Computed values

Task: estimate the DFT-r2SCAN result for an O atom (bonded to 2 In and 1 Zn; 3.77 Å from the defect) at interstitial H (charge -1; as H on metal; nearest metals In at 1.8 Å, In at 2.8 Å, Ga at 3.0 Å, Zn at 3.2 Å and In at 3.3 Å) in underdense amorphous InGaZnO$_{4}$ of density 5.24 g/cm³ (remark: such values missed their lab check; a learned potential made the glass; usually not the lowest form at this charge; includes a lasting rearrangement of the glass).
Answer: quadrupole coupling C_Q of ¹⁷O -4.27 MHz and field-gradient asymmetry η 0.71